DFT results

[r²SCAN+rVV10] Si(111) with a full layer of H, one on each top Si atom, etch step (*Si)GeCl3 + Cl(g) → *Si• + GeCl4(g) (Cl• breaking the last Ge-Si back bond, from the Ge side), cell area 1.15 nm² (remark: this method missed its lab check on barriers; its electronic state is in doubt; semilocal DFT tends to lower or remove radicals' barriers; the saddle covers only a later part of the step): activation energy from the initial state = 0.12 eV, overall barrier including desorption (largest rise from any state to a later one) = 0.33 eV
[PBEsol ΔSCF on r²SCAN geometries] monoclinic zirconia (P21/c, no. 14), Cl dopant on an O site complexed with the F interstitial (Cl_O–F_i), charge 0, on the O site with 3 Zr at 2.05 to 2.16 Å, atom: Cl with 4 Zr at 2.48 to 2.90 Å, 1 F at 2.54 Å and 9 O at 2.55 to 3.02 Å, part of the defect (remark: such values missed their lab check, which had only other elements): Cl 2p core-level shift with respect to Cl_O in the +1 charge state = -0.48 eV
[r²SCAN+rVV10] Pca2_1 HfO2 (011) slab in vacuum (8 cation layers), c as the polar axis, uptake of 1 H2O per surface in a 37 Å² cell (remark: not checked against measurements): effective CN in cation plane 7, counted from the surface toward which the polarization points = 6.4, effective CN in cation plane 8, counted from the surface toward which the polarization points = 5.7
[HSE06] CuZrSiP (P4/nmm, no. 129), crystal structure from r2SCAN: ρλ along the a axis at constant λ = 26.8 ×10⁻¹⁶ Ω m², product of bulk resistivity and electron mean free path for current along c, with constant mean free path = 67.0 ×10⁻¹⁶ Ω m², constant-mean-free-path ρλ (harmonic mean over the three principal axes) = 33.5 ×10⁻¹⁶ Ω m²
[r²SCAN+rVV10//rev-vdW-DF2] CH3C(CH2)N* dissociation to CH3C(CH)N* + H* on the CoSi(100) surface exposing both Co and Si (remark: not checked against measurements; the energy of spin polarization is rev-vdW-DF2's; the slab's lower magnetic state isn't used): energy of reaction with all species adsorbed separately = 0.07 eV
[r²SCAN+rVV10] α-cristobalite SiO2(101) with 4.9 Q3 silanols per nm², etch step (*NH)(*O)2SiF + CH3F(g) → (*O)2SiF2···*NH(CH3) (CH3F adding across the Si-N back bond; NH in place of one of the site's O neighbours), cell area 1.63 nm²: ZPE correction to the activation energy from the adsorbed state = -0.04 eV, ZPE(TS) − ZPE(separated reactants) = 0.00 eV, change in zero-point energy on adsorption, before reaction = 0.04 eV, zero-point contribution to the reaction energy, referenced to the separated reactants and taken to the product = 0.14 eV
[r²SCAN] amorphous phase of In-Ga-Zn-O with 5:1:6 cation stoichiometry, O atom (bonded to 1 In and 3 Zn at 1.92 to 2.17 Å), sample 3, generated by quenching, no defect introduced (remark: such values missed their lab check; a learned potential made the glass; the sign means little, as η is near 1): C_Q(¹⁷O) = -2.58 MHz, asymmetry parameter η of the electric field gradient tensor = 0.99
[PW6B95-D3(BJ)//ωB97X-D3(BJ)] product complex for the gas-phase silylation reaction Nb(CH3O)5 + Si2H6 → Nb(CH3O)4(SiH3) + SiH3OCH3, calculated as a singlet (remark: not checked against measurements): relative enthalpy ΔH at 298 K (isolated reactants taken as zero) = -19.8 kJ/mol